Simulation summary

Compound, Symmetry, Theory, Remark, Result
Nb4Zn5, I4/mmm, DFT-r2SCAN, -, energy of formation -0.10 eV/atom
Y₃RhPt₂Zn₂Sn, Amm2, DFT-r2SCAN, "metallic, and in good metals electrons carry most of the heat", bulk over shear modulus 3.26; longitudinal sound speed 4.11 km/s; transverse sound speed 1.92 km/s; mean sound speed 2.16 km/s; Debye temperature 236 K; minimum lattice thermal conductivity 0.60 W/(m K)
KLiUTe3, Cmcm, r2SCAN+rVV10, -, mean electron mass 6.10 m_e
Cs₄Au₃, I4̄3d, DFT-r2SCAN, -, unscreened plasma energy of free electrons 1.34 eV; lowest plasmon 1.77 eV; width of clear window above plasmon 0.00 eV; sunlight absorbed by an opaque piece 79 %; daylight through a 10 nm film 94 %; mean interband ε2 from 800 to 2500 nm 5.9